Simulation summary

| crystal | symmetry | case | theory | remark | result |
|---|---|---|---|---|---|
| 2H-WSe2 | P63/mmc | N on Se's site, 2H polytype, at the measured lattice, charge 0, C3v symmetry, atom: the defect's N, with 3 W as neighbours | r2SCAN meta-GGA | - | Einstein wavenumber ν̃_E in the stiffest direction with the remaining atoms held fixed 575 1/cm; Einstein-oscillator wavenumber ν̃_E for one atom vibrating along its second-stiffest axis in an otherwise rigid lattice 574 1/cm; Einstein wavenumber along the softest principal axis (all other atoms fixed) 567 1/cm |
| carbon | Fd-3m | Be–H complex (Be(C)–H(i)), charge 0, Cs symmetry, atom: the defect's Be, with 1 H and 4 C as neighbours | r2SCAN meta-GGA | may depend on the cell's size and k-points | Einstein wavenumber ν̃_E in the stiffest direction with the remaining atoms held fixed 1088 1/cm; Einstein-oscillator wavenumber ν̃_E for one atom vibrating along its second-stiffest axis in an otherwise rigid lattice 961 1/cm; Einstein wavenumber along the softest principal axis (all other atoms fixed) 527 1/cm |
| ordered Hf0.5Zr0.5O2 | Pc | Al-for-Hf substitution, polar orthorhombic phase, Hf and Zr in alternate (001) planes, charge -1, C1 symmetry, atom: the defect's Al, with 6 O as neighbours | HSE06 at r2SCAN's lattice | - | largest wavenumber from the one-atom partial Hessian (rest of the 96-site supercell frozen, one k-point) 376 1/cm |
| hexagonal boron nitride | - | Mg–N complex (Mg(B)–N(B)), at the measured lattice, charge +2, C1 symmetry, atom: the defect's N, with 3 N as neighbours | RPBE | - | Einstein wavenumber ν̃_E in the stiffest direction with the remaining atoms held fixed 1172 1/cm |
| zinc-blende GaAs | F-43m | interstitial C, charge 0, Cs but nearly C2v symmetry, atom: the defect's C, with 1 As and 2 Ga as neighbours | r2SCAN meta-GGA | the ground state's spin is unsure | Einstein wavenumber ν̃_E in the stiffest direction with the remaining atoms held fixed 737 1/cm; Einstein-oscillator wavenumber ν̃_E for one atom vibrating along its second-stiffest axis in an otherwise rigid lattice 687 1/cm; Einstein wavenumber along the softest principal axis (all other atoms fixed) 241 1/cm |
| CuAu-I ordered In0.5Ga0.5As | - | Be–S complex (Be(Ga)–S(As)), In and Ga in alternate (001) planes (the real alloy is mostly random), charge 0, Cs symmetry, atom: the defect's S, with 1 Be, 1 Ga and 2 In as neighbours | r2SCAN meta-GGA | - | Einstein wavenumber ν̃_E in the stiffest direction with the remaining atoms held fixed 242 1/cm; Einstein-oscillator wavenumber ν̃_E for one atom vibrating along its second-stiffest axis in an otherwise rigid lattice 226 1/cm; Einstein wavenumber along the softest principal axis (all other atoms fixed) 195 1/cm |
| hafnium oxide | Pca2_1 | La–N complex (La(Hf)–N(O)), charge +2, at a 3-fold site of O, C1 symmetry, atom: the defect's N, with 2 O, 2 Hf and 1 La as neighbours | r2SCAN meta-GGA | - | Einstein wavenumber ν̃_E in the stiffest direction with the remaining atoms held fixed 762 1/cm; Einstein-oscillator wavenumber ν̃_E for one atom vibrating along its second-stiffest axis in an otherwise rigid lattice 646 1/cm; Einstein wavenumber along the softest principal axis (all other atoms fixed) 466 1/cm |
| cubic boron arsenide | - | C–vacancy complex (C(As)–V(B)), charge 0, C3v symmetry, atom: the defect's C, with 3 B as neighbours | r2SCAN meta-GGA | a nearby empty level may soften the modes too much; another spin is lower in r2SCAN | Einstein wavenumber ν̃_E in the stiffest direction with the remaining atoms held fixed 730 1/cm; Einstein-oscillator wavenumber ν̃_E for one atom vibrating along its second-stiffest axis in an otherwise rigid lattice 727 1/cm; Einstein wavenumber along the softest principal axis (all other atoms fixed) 535 1/cm |
| wurtzite ZnO | P63mc | Ag on Zn's site next to N on O's site, charge 0, C1 symmetry, atom: the defect's N, with 3 Zn and 1 Ag as neighbours | PBEsol at r2SCAN's lattice | - | largest wavenumber from the one-atom partial Hessian (rest of the 72-site supercell frozen, one k-point) 545 1/cm |
| zinc-blende indium phosphide | - | Be–P complex (Be(In)–P(In)), charge +1, Cs symmetry, atom: the defect's P, with 4 P as neighbours | r2SCAN meta-GGA | further local modes may be missing; the cell may be too small | Einstein wavenumber ν̃_E in the stiffest direction with the remaining atoms held fixed 320 1/cm; Einstein-oscillator wavenumber ν̃_E for one atom vibrating along its second-stiffest axis in an otherwise rigid lattice 314 1/cm; Einstein wavenumber along the softest principal axis (all other atoms fixed) 310 1/cm |
| hafnium silicate | I4_1/amd | N–P complex (N(O)–P(Si)), charge 0, Cs symmetry, atom: the defect's N, with 1 P, 2 Hf and 2 O as neighbours | r2SCAN meta-GGA | - | Einstein wavenumber ν̃_E in the stiffest direction with the remaining atoms held fixed 1069 1/cm; Einstein-oscillator wavenumber ν̃_E for one atom vibrating along its second-stiffest axis in an otherwise rigid lattice 572 1/cm; Einstein wavenumber along the softest principal axis (all other atoms fixed) 379 1/cm |
| alpha-tin monoxide | - | F–H complex (F(O)–H(i)), charge 0, C2 but nearly C2v symmetry, atom: the defect's F, with 2 Sn and 1 H as neighbours | r2SCAN meta-GGA | - | Einstein wavenumber ν̃_E in the stiffest direction with the remaining atoms held fixed 397 1/cm; Einstein-oscillator wavenumber ν̃_E for one atom vibrating along its second-stiffest axis in an otherwise rigid lattice 202 1/cm; Einstein wavenumber along the softest principal axis (all other atoms fixed) 142 1/cm |
| wurtzite aluminum nitride | P6_3mc | Si–Y complex (Si(Al)–Y(Al)), charge +1, C1 symmetry, atom: the defect's Si, with 4 N as neighbours | HSE06 at r2SCAN's lattice | - | Einstein wavenumber ν̃_E in the stiffest direction with the remaining atoms held fixed 593 1/cm |
| monoclinic zirconia | - | Nb–Si complex (Nb(Zr)–Si(Zr)), charge 0, C1 symmetry, atom: the defect's Si, with 4 O as neighbours | r2SCAN meta-GGA | - | Einstein wavenumber ν̃_E in the stiffest direction with the remaining atoms held fixed 636 1/cm; Einstein-oscillator wavenumber ν̃_E for one atom vibrating along its second-stiffest axis in an otherwise rigid lattice 609 1/cm; Einstein wavenumber along the softest principal axis (all other atoms fixed) 502 1/cm |